Computed values

At the PBEsol on HSE06 geometries level, Be on B's site next to a vacancy of N in BN (F-43m) (charge -1, spin 1/2, about Cs symmetry, nucleus: B with 3 N at 1.54 to 1.62 Å, 2.67 Å from the atom with the most spin, mean of 2 alike) shows an isotropic component of the boron-11 hyperfine interaction of 68.9 MHz, a dipolar hyperfine coupling T of ¹¹B (A∥ = a_iso + 2T) of 7.05 MHz, a ¹¹B nuclear quadrupole coupling eQV_zz/h of -0.52 MHz and an atomic spin population (Voronoi partitioning) of 0.105 electrons.